First-principles data

the short-circuited W(110)/Pca2_1-ZrO2(001)/W(110) heterostructure (8 cation planes thick, bcc W strained to fit the film, abrupt single-domain model, polarization counted from cubic fluorite, with 1/2 O removed for each outermost cation at its top interface, polarized toward the top interface, at the interface that the polarization points away from) was studied in r2SCAN+rVV10 (remark: not checked against measurements), where its areal density of contacts from the film's O to the electrode's W equals 17.5 per nm², its shortest length of contacts from the film's O to the electrode's W equals 2.04 Å, its mean length of contacts from the film's O to the electrode's W equals 2.16 Å, its areal density of contacts from the film's Zr to the electrode's W equals 28.8 per nm², its shortest length of contacts from the film's Zr to the electrode's W equals 2.98 Å and its mean length of contacts from the film's Zr to the electrode's W equals 3.45 Å.

Within r2SCAN+rVV10, a shorted capacitor of polar (Pca21) Hf0.5Zr0.5O2 (001) between W(110) electrodes (8 cation planes thick, ordered alloy, bcc W strained to fit the film, abrupt single-domain model, polarization counted from cubic fluorite, with Ta in place of the metal of the electrode's first plane at its top interface, polarized toward the top interface) (remark: not checked against measurements) is found to have an out-of-plane electric field in the film (negative if it opposes the polarization) of -0.5 MV/cm.